DFT results

formula; space group; case; functional; remark; result
HfZrCS; R3m, rhombohedral; neutral Zr on the Hf site, 28-site supercell; r²SCAN+SOC; doubtful; density of states within about 0.4 eV of the Fermi level 0.157 states/eV per atom
RhPtAl2; Cmmm, orthorhombic; neutral Al vacancy, 32-site supercell; DFT-r2SCAN; -; density of states within about 0.4 eV of the Fermi level 0.278 states/eV per atom
CsInBr2; C2/c, monoclinic; -; DFT-PBEsol; -; volume 40.6 Å³/atom
rhombohedral Ba2BiTaO6; -; neutral Ta on the Bi site, 40-site supercell, all Δμ = 0 relative to the elemental phases; MACE-MPA-0 (machine-learned potential); -; formation energy -2.77 eV
MgCu3Zn9; P-1, triclinic; neutral Zn vacancy (14-fold site), 26-site supercell, all Δμ = 0 relative to the elemental phases; vdW-DF-C09; doubtful: it includes the strain energy of another functional's geometry; formation energy 1.15 eV
BaPdCuGa; R3m, rhombohedral; (11-20) facet, thickness t = 6.6 Å; DFT-PBEsol; -; density of states within about 0.2 eV of the Fermi level 0.532 states/eV per atom
Pd3AuTe8; C2/m, monoclinic; As dopant on an Au site, on 1 of 4 sublattice sites; DFT-PBEsol; -; density of states within about 0.4 eV of the Fermi level 0.477 states/eV per atom
ZnP2 (zinc diphosphide); Pna21, orthorhombic; -; MACE-MPA-0 (machine-learned potential); without LO-TO splitting; highest zone-center phonon 377 cm-1
PbCdBr2I2; C2/m, monoclinic; two-dimensional crystal, 1-layer; PBEsol+D3(BJ); -; computed band gap 2.80 eV
In2AlAs3; P-3m1, trigonal; (10-10) facet, thickness t = 10.2 Å; DFT-PBEsol; -; "mean distance to the nearest neighbour 2.621 Å; distance between the film's outermost nuclei 9.407 Å; shortest distance between two atoms 2.447 Å"
Cu3Sn; -; film, in (111) orientation,, roughly 9 angstroms thick; DFT (LDA); -; work function 4.78 eV
Ge7S2Se4Te; R3m, rhombohedral; Cl dopant on a Te site, on 1 of 4 sublattice sites; DFT-r2SCAN; -; "computed widest gap near the Fermi level 0.448 eV; computed gap between filled and empty levels 0.000 eV"
RuCuCo2Al4; I4/mmm, tetragonal; neutral Cu on the Ru site, 32-site supercell, all Δμ = 0 relative to the elemental phases; r²SCAN+SOC; -; formation energy 1.13 eV
Ti6Rh7Al16; Fm-3m; Hf substituting for Ti, 1 in 6; rSCAN; -; density of states within about 0.4 eV of the Fermi level 0.524 states/eV per atom
D019 WIr3; -; Al dopant on a W site, on 1 of 6 sublattice sites; MS1; -; density of states within about 0.4 eV of the Fermi level 0.428 states/eV per atom
Ti4CuGaN2; P-6m2, hexagonal; neutral Ti vacancy (site 1 of 2), 32-site supercell, all Δμ = 0 relative to the elemental phases; rMS-RPBEl; doubtful: it includes the strain energy of another functional's geometry; formation energy 3.46 eV